Task: estimate the r²SCAN on r²SCAN+rVV10 geometries result for a surface O atom (bonded to 2 Hf, and to O of the adsorbate; accepting an H bond from O; 0.2 Å below the adsorbate-free surface's top heavy atom) beside adsorbed atomic O on hydroxylated monoclinic HfO2(001), with 7.6 bridging OH per nm² (coverage 0.95 per nm²).
Answer: Bader charge of O (ground state) -0.75 e and Bader charge of O (with the core hole, counting its charge) -0.43 e

Task: estimate the r2SCAN result for V(O)–Ga(Zr) in monoclinic ZrO2 (charge -3, on the O site with 3 Zr at 2.05 to 2.16 Å, atom: O with 1 Ga at 1.89 Å and 2 Zr at 2.07 to 2.16 Å, 1.9 Å from the defect).
Answer: Bader charge of O (ground state) -1.30 e and change in the Bader charge of O (from the perfect crystal) 0.00 e

Q: What does r2SCAN give for W(Hf)–N(O) in ordered Hf0.5Zr0.5O2 (Pc) (polar o-phase, (001) planes stacked Hf/Zr/Hf/Zr, q = +3, O site with 2 × d(Hf–O) of 2.04–2.13 Å and 1 × d(Zr–O) of 2.17 Å)?
A: The Bader charge of O (one atom 1.6 Å from the defect's centre) is -0.88 e, the Bader charge of O (mean over 3 atoms 2.2 Å from the defect's centre) is -1.26 e, the Bader charge of O (one atom 2.6 Å from the defect's centre) is -1.23 e, the Bader charge of O (one atom 2.8 Å from the defect's centre) is -1.26 e, the Bader charge of O (mean over 2 atoms 3.1 Å from the defect's centre) is -1.31 e and the Bader charge of Zr (one atom 3.2 Å from the defect's centre) is 2.66 e.

Task: estimate the r2SCAN result for V(O)–Y(Hf) in HfSiO4 (I4_1/amd) (charge state +1).
Answer: Bader charge of O (one atom 2.1 Å from the defect's centre) -1.51 e, Bader charge of O (mean over 3 atoms 2.4 Å from the defect's centre) -1.51 e, Bader charge of O (one atom 2.5 Å from the defect's centre) -1.51 e, Bader charge of Si (one atom 3.0 Å from the defect's centre) 3.19 e, Bader charge of Hf (one atom 3.0 Å from the defect's centre) 2.72 e and Bader charge of O (mean over 3 atoms 3.2 Å from the defect's centre) -1.49 e

Q: What does r2SCAN give for H(i)–V(O) in zircon-type ZrSiO4 (charge -3, atom: O with 1 Si at 1.58 Å and 1 Zr at 2.00 Å, 4.3 Å from the defect)?
A: The Bader charge of O (ground state) is -1.48 e and the change in the Bader charge of O (from the perfect crystal) is 0.00 e.

Task: estimate the r²SCAN on r²SCAN+rVV10 geometries result for a surface O atom (bonded to 3 La, and to Mo of the adsorbate; 0.8 Å below the adsorbate-free surface's top heavy atom) beside intact adsorbed MoO2Cl2 on (0001) face of hexagonal-phase La2O3 after hydroxylation, with OH at an areal density of 10.0 nm⁻² (surface concentration Γ = 0.83 nm⁻²) (remark: one of several forms of this termination; the surface is metastable, as it has a lower form; partly dissociated, with a bond stretched by over 18%; a bond of the surface opens).
Answer: Bader charge of O (ground state) -1.17 e

Task: estimate the r²SCAN on r²SCAN+rVV10 geometries result for an O atom (in C7H9MgO3; bonded to 2 O) of the adsorbed product of the step O-Mg(EtCp)* + O3 → O-Mg(EtCpO3)* (earlier: Mg(EtCp)2 binds at O-H and loses EtCp as EtCpH) on α-cristobalite SiO2(101) with 4.9 single silanols per nm² (coverage 0.61 per nm²) (remark: the product may have lower forms).
Answer: Bader charge of O (ground state) -0.07 e

Task: estimate the r2SCAN result for Si(Ga)–Li(Ga) in monoclinic Ga2O3 (q = -1, 4-fold and 6-fold coordinated Ga sites, host Ga–O bond lengths 1.84–1.87 Å and 1.94–2.07 Å, respectively).
Answer: Bader charge of O (one atom 0.9 Å from the defect's centre) -1.49 e, Bader charge of O (one atom 2.2 Å from the defect's centre) -1.48 e, Bader charge of O (one atom 2.3 Å from the defect's centre) -1.31 e, Bader charge of O (one atom 2.4 Å from the defect's centre) -1.30 e, Bader charge of Ga (one atom 2.7 Å from the defect's centre, the lower in value of 2 sorts there) 1.92 e and Bader charge of Ga (one atom 2.7 Å from the defect's centre, the higher in value of 2 sorts there) 1.99 e

Q: What does r²SCAN on r²SCAN+rVV10 geometries give for a surface O atom (bonded to H and Si, and to Al of the adsorbate; donating an H bond to N; 0.1 Å below the adsorbate-free surface's top heavy atom) beside intact adsorbed AlMe2(OiPr) on β-Si3N4(0001) with 6.0 OH and 6.0 NH per nm² (coverage 0.67 per nm²) (remark: the surface is metastable, as it has a lower form)?
A: The Bader charge of O (ground state) is -1.57 e and the Bader charge of O (with the core hole, counting its charge) is -0.92 e.

Task: estimate the r²SCAN on r²SCAN+rVV10 geometries result for an O atom (bonded to Ru; one of 2 alike) of intact adsorbed RuO4 on Si0.5Ge0.5(100)-(2×1), with one Cl on each dimer atom (coverage 0.82 per nm²) (remark: one random arrangement of the alloy; at best metastable, as a reacted form is lower; a bond of the surface opens; less sure, as electrons probably drifted into a level that the hole pulls down).
Answer: Bader charge of O (with the core hole, counting its charge) -0.43 e and adsorbate's gain of Bader electrons with the core hole (which overstates the charge transfer) 0.68

Q: What does r²SCAN on r²SCAN+rVV10 geometries give for a surface O atom (bonded to 3 Al; 2.4 Å below the adsorbate-free surface's top heavy atom) beside reacted HCl (split into Cl (with no bond to the surface) and H (on O)) on Al2O3(0001) (α phase, hydroxylated, terminal OH: 5.1 nm⁻², bridging OH: 5.1 nm⁻²) (surface concentration Γ = 0.73 nm⁻²) (remark: other products may be lower)?
A: The Bader charge of O (ground state) is -1.65 e and the Bader charge of O (with the core hole, counting its charge) is -0.93 e.

Task: estimate the r²SCAN on r²SCAN+rVV10 geometries result for a surface O atom (bonded to 2 H and Ti; donating an H bond to O; 0.1 Å above the adsorbate-free surface's top heavy atom) beside reacted SiH2I2 (split into H2ISi (on O) and I (on Ti)) on hydroxylated anatase TiO2(001) slab with 4.7 terminally bound OH per nm² of surface (surface concentration Γ = 0.78 nm⁻²) (remark: the real surface's full reconstruction is left out; other products may be lower).
Answer: Bader charge of O (ground state) -1.29 e and Bader charge of O (with the core hole, counting its charge) -0.95 e

Q: What does r2SCAN give for Mg(In)–Ge(In) in cubic In2O3 (charge 0, on the In site with 6 O at 2.18 Å and the In site with 6 O at 2.13 to 2.23 Å, atom: O with 1 Ge at 1.91 Å, 2 In at 2.17 to 2.23 Å and 1 Mg at 2.38 Å, 1.9 Å from the defect)?
A: The Bader charge of O (ground state) is -1.32 e and the change in the Bader charge of O (from the perfect crystal) is -0.03 e.

Task: estimate the r2SCAN result for a bismuth-for-aluminum substitution in rhombohedral perovskite LaAlO3 (charge state +2).
Answer: Bader charge of O (mean over 6 atoms 2.0 Å from the defect's centre) -1.37 e, Bader charge of La (mean over 8 atoms 3.4 Å from the defect's centre) 2.15 e and Bader charge of Al (mean over 2 atoms 3.9 Å from the defect's centre) 2.52 e